(O2)_i in amorphous In–Ga–Zn–O (In:Ga:Zn = 2:1:3), at a site beside a void where it rests at charge 0 as a triplet O2 molecule, with O bonded to Zn at 2.32 Å, and O bonded to Zn at 2.35 Å, Fermi level at the conduction band minimum, against O2 gas
functional: HSE06 (relaxed in HSE06)
remark: a learned potential made the glass; not checked against measurements, and a related check on crystals missed; without dispersion; one site in one model
formation energy (charge -1): 1.09 eV
formation energy (charge -2): 0.18 eV

adsorbed cyclo-C(CHCH)CHCHCHCH on the (111) surface of nickel
functional: rev-vdW-DF2
remark: this method missed its lab check
formation energy (against CH4(g) and H2(g)): 6.33 eV

adsorbed CCHC(C)O on Mo(110)
functional: optB88-vdW//rev-vdW-DF2
remark: the same calculation in rev-vdW-DF2 missed its lab check
formation energy (against CH4(g), H2O(g) and H2(g)): 3.63 eV

hydrogen interstitial defect in amorphous In-Ga-Zn oxide of metal composition In:Ga:Zn = 2:1:2, 3-site average, 2 In and 1 Ga neighboring the hydroxyl O, EF = EC, ½H2 reference
functional: HSE06
remark: a learned potential made the glass; not checked against measurements
formation energy (charge +1): -1.11 eV

F interstitial in low-density amorphous InGaZnO4 (5.24 g/cm³), site where it relaxes to a fluoride ion in charge state -1, F coordinated to two Zn atoms at 1.96 and 2.07 Å, EF at the CBM, relative to ½F2
functional: HSE06
remark: a learned potential made the glass; not checked against measurements; one site in one model
formation energy (charge -1): -3.43 eV

Ru(PF3)3 on CsCl-structured RuSi(110), mixed Ru/Si termination
functional: rev-vdW-DF2
remark: this method missed its lab check
formation energy (against Ru(s), HF(g), PH3(g) and H2(g)): -7.50 eV

adsorbed CH3O on Ru(10-11)
functional: r2SCAN+rVV10//rev-vdW-DF2
remark: the same calculation in rev-vdW-DF2 missed its lab check
formation energy (against CH4(g), H2O(g) and H2(g)): 0.04 eV

CHCHCHCCHO adsorbed on Ir(111)
functional: rev-vdW-DF2
remark: this method missed its lab check
formation energy (against CH4(g), H2O(g) and H2(g)): 4.71 eV

V_O near the a-Al2O3/a-InGa3Zn2O8 interface, d = 1.9 Å from interface 2 into a-Al2O3, local coordination 2 × Al, EF = EV (a-InGa3Zn2O8), μ ref. O2 molecule
functional: r2SCAN
remark: one site in one model; not converged with the cell's size; a lower structure may be missing; not checked against measurements
formation energy (charge +2): 0.15 eV

interstitial H near the interface of SiO2 on Si(001) under 1.5% biaxial compression, 5.7 Å into the amorphous SiO2 from interface 1, bonded to 1 O at charge +1, bonded to 1 Si at charge -1, Fermi level at the VBM of Si, against H2 molecules
functional: r2SCAN
remark: one site in one model; not checked against measurements
formation energy (charge +1): 1.22 eV
formation energy (charge 0): 2.39 eV
formation energy (charge -1): 2.36 eV

a-InGaZnO (In:Ga:Zn = 2:2:1) with one O atom replaced by Cl, EF = EC, relative to ½Cl2 and ½O2, O site with In neighbors at 2.21, 2.23, 2.29 and 2.44 Å in the pristine host
functional: r2SCAN
remark: a learned potential made the glass; not checked against measurements; one site in one model
formation energy (charge +1): 0.95 eV

atomic H adsorbed on Si-terminated tetragonal MoSi2(112) precovered with 1.6 N(CH3)2 per nm², periodic surface cell of 1.24 square nanometres
functional: rev-vdW-DF2
remark: this method missed its lab check on clean surfaces
formation energy (against H2(g)): -0.45 eV
change in adsorption energy from the clean surface (positive if weaker): 0.07 eV

interstitial hydrogen near the interface between amorphous HfO2 and the underlying amorphous Al2O3, z = 1.9 Å into a-Al2O3 (z = 0 at interface 2), nearest bonded atoms 1 O at q = +1 and 2 Hf at q = -1, εF = ε_VBM of a-HfO2, μ set by molecular H2
functional: HSE06
remark: one site in one model; not checked against measurements
formation energy (charge +1): -2.75 eV

TiN(100) slab, N/Ti-terminated, with adsorbed atomic H
functional: RPBE//rev-vdW-DF2
remark: the same calculation in rev-vdW-DF2 missed its lab check
formation energy (against H2(g)): 0.31 eV

V_N near the SiO2/GaN interface on the polar faces of GaN, 1.3 Å into the GaN from interface 1, the Ga face, (0001), of GaN against SiO2, at a site bonded to 4 Ga, Fermi level at the VBM of GaN, against N2 molecules
functional: HISS
remark: one site in one model; the defect moves or rebonds away from this site; not checked against measurements
formation energy (charge +1): 0.09 eV

SiH2I adsorbed on NiSi(111) exposing both Ni and Si atoms
functional: r2SCAN+rVV10//rev-vdW-DF2
remark: the same calculation in rev-vdW-DF2 missed its lab check
formation energy (against SiH4(g), HI(g) and H2(g)): -1.95 eV

O-vacancy defect in a-In-Ga-Zn-O of metal composition In:Ga:Zn = 3:2:1 (atomic), site-averaged, Fermi level at the conduction band minimum (n-type limit), ½O2 reference
functional: HSE06
remark: a learned potential made the glass; not checked against measurements; some of its traps are shallow in r2SCAN, and may ionise in a larger cell
formation energy (charge 0): 3.54 eV

one added water molecule (whole or as two hydroxyls) in amorphous Ga-Zn oxide (Ga:Zn = 2:1), at a site beside a void where it rests at charge 0 as two hydroxyls, with O bonded to Ga at 1.88 Å, Ga at 1.95 Å, and O bonded to Ga at 1.83 Å, Fermi level at the conduction band minimum, against water vapour
functional: HSE06 (relaxed in HSE06)
remark: a learned potential made the glass; not checked against measurements, and a related check on crystals missed; without dispersion; one site in one model; includes a lasting rearrangement of the glass
formation energy (charge 0): -0.83 eV

(N2)_i in amorphous In–Ga–Zn–O (In:Ga:Zn = 1:4:1), at a void-edge site hosting molecular N2 at q = 0, neither N coordinated to a metal, EF = EC, N2 gas reference
functional: r2SCAN
remark: a learned potential made the glass; not checked against measurements; without dispersion; one site in one model
formation energy (charge 0): 1.23 eV

V_O near the a-Al2O3/a-InGaZn4O7 interface, d = 4.1 Å from interface 1 into a-Al2O3, local coordination 3 × Al, EF = EV (a-InGaZn4O7), μ ref. O2 molecule
functional: HISS
remark: one site in one model; not converged with the cell's size; not checked against measurements
formation energy (charge 0): 6.31 eV

adsorbed SiOH on W(110)
functional: r2SCAN+rVV10//rev-vdW-DF2
remark: the same calculation in rev-vdW-DF2 missed its lab check
formation energy (against H2O(g), SiH4(g) and H2(g)): -2.70 eV

Mo((CH3)3CN)2(N(CH3)2)N adsorbed on Mo/N-terminated β-Mo2N(001)
functional: rev-vdW-DF2
remark: this method missed its lab check; the program warned about an electronic state
formation energy (against Mo(s), CH4(g), NH3(g) and H2(g)): 3.85 eV

N_O in amorphous In-Ga oxide (In:Ga = 2:1), EF = EC, relative to ½N2 and ½O2, O site with In neighbors at 2.14, 2.16, 2.20 and 2.38 Å in the pristine host
functional: HSE06 (relaxed in HSE06)
remark: a learned potential made the glass; not checked against measurements, and a related check on crystals missed; one site in one model
formation energy (charge +1): 5.00 eV
formation energy (charge 0): 4.71 eV
formation energy (charge -1): 3.70 eV

interstitial hydrogen near the interface between Si3N4 and Si(001), 1.3 Å into the amorphous Si3N4 from interface 2, bonded to 1 N at charge +1, bonded to 1 Si at charge -1, Fermi level at the VBM of Si, against H2 molecules
functional: HSE06
remark: one site in one model; a lower state of another sort isn't counted; the defect moves or rebonds away from this site; not checked against measurements
formation energy (charge 0): 1.57 eV

adsorbed CF3 on Co(0001)
functional: rev-vdW-DF2
remark: this method missed its lab check
formation energy (against HF(g), CH4(g) and H2(g)): 2.41 eV

atomic O adsorbed on Si-terminated C49-TiSi2(021) (axes a < c < b)
functional: rev-vdW-DF2
remark: this method missed its lab check
formation energy (against H2O(g) and H2(g)): -1.33 eV

oxygen interstitial defect in amorphous In-Ga-Zn oxide of metal composition In:Ga:Zn = 2:1:1, site-averaged, Fermi level at the conduction band minimum (n-type limit), ½O2 reference
functional: r2SCAN
remark: a learned potential made the glass; not checked against measurements, and a related check on crystals missed
formation energy (charge 0): 0.70 eV
formation energy (charge -2): -0.71 eV

O vacancy near the monoclinic-HfO2(001)/amorphous-SiO2 interface, 0.6 Å into the amorphous SiO2 from interface 2, at a site bonded to 1 Hf + 1 Si, Fermi level at the VBM of monoclinic HfO2, against O2 molecules
functional: r2SCAN
remark: one site in one model; not converged with the cell's size; not checked against measurements
formation energy (charge +2): 0.10 eV

N_O in amorphous Ga-Zn oxide (Ga:Zn = 1:1), relative to half a molecule each of N2 and O2, electron chemical potential at the CBM, O site with original nearest neighbours Ga at 1.83, 1.84 Å and Zn at 1.98 Å
functional: HSE06
remark: a learned potential made the glass; not checked against measurements, and a related check on crystals missed; one site in one model
formation energy (charge +1): 7.12 eV
formation energy (charge -1): 3.13 eV

H_O (one H on an O site) in amorphous In-Ga-Zn oxide with In:Ga:Zn = 4:1:1, mean over sites, Fermi level at the conduction band minimum, against ½O2 and ½H2
functional: r2SCAN
remark: a learned potential made the glass; not checked against measurements; some of its traps are shallow in r2SCAN, and may ionise in a larger cell
formation energy (charge -1): 5.24 eV

Si(CH3)(N(C(CH3)(NCH3))(CH3))–Cu(111) adsorption system
functional: r2SCAN+rVV10//rev-vdW-DF2
remark: the same calculation in rev-vdW-DF2 missed its lab check
formation energy (against CH4(g), NH3(g), SiH4(g) and H2(g)): 3.83 eV

(N2)_i in amorphous In–Ga–Zn–O (In:Ga:Zn = 1:1:4), at a site next to a void, relaxing in charge state 0 to molecular N2 with one N not bonded to any metal and the other bonded to Zn at 2.30 Å, Fermi level at the CBM, relative to N2 gas
functional: r2SCAN
remark: a learned potential made the glass; not checked against measurements; without dispersion; one site in one model
formation energy (charge 0): 0.57 eV